Q: What does HSE06 hybrid DFT give for an As_Si-P_Si pair in low quartz (SiO2) (q = -1, S = 1/2, approximately C1 symmetry) (remark: this charge is never the stable one)?
A: The total spin population on the As atoms is 0.69 electrons, the total spin population on the O atoms is 0.29 electrons, the total spin population on the P atoms is 0.00 electrons and the total spin population on the Si atoms is 0.02 electrons.

Task: estimate the r²SCAN on HSE06 geometries result for the point defect Vac_As in GaAs (S = 1/2 center, net charge +2, symmetry ~C3v) (remark: this charge is never the stable one).
Answer: total spin population on the As atoms 0.22 electrons and total spin population on the Ga atoms 0.78 electrons

Q: What does DD-PBE0 on HSE06 geometries give for an As_C-Vac_C pair in C [Fd-3m, #227] (defect charge 0, spin quantum number 1/2, local symmetry approx. C2h)?
A: The total spin population on the As atoms is 0.00 electrons and the total spin population on the C atoms is 1.00 electrons.